First-principles data

Compound & Method & Nearest-neighbour O_ads–Rh_surf distance [angstrom] & Nearest-neighbour C_ads–Rh_surf distance [angstrom] & O-C bond length of the adsorbed species [angstrom] & Largest C-C bond length inside the adsorbate [angstrom] \\
\hline
cyclo[C(O)CCH$_{2}$CHCHCHCHCH]* on Rh(100) & rev-vdW-DF2 & 2.05 & 2.04 & 1.33 & 1.53 \\